DFT results

DFT-PBEsol gives niobium cobalt germanide (NbCo3Ge2) (P6_3/mmc) a mean density of states in a window of roughly ±0.4 eV centred on E_F of 0.722 states/eV per atom, an electron spin polarization in an energy window around E_F of 3.61 % and a maximum spin magnetic moment on a single atom of 0.078 Bohr magnetons.

DFT-PBEsol gives rubidium vanadium nitride (RbVN2) (Fd-3m) (remark: doubtful) a static relative permittivity of 78.

DFT-r2SCAN predicts that vanadium telluride (V5Te4) (I4/m) (pressure: 1.5 GPa) (remark: doubtful) has a V/N of 22 Å³ per atom.

PBEsol+DMFT predicts that MnIr5Al4 (P4/mmm) has a largest paramagnetic-state d-shell local moment at long times of 3.802 Bohr magnetons and a maximum short-time (τ = 0) d-shell moment of 3.924 Bohr magnetons.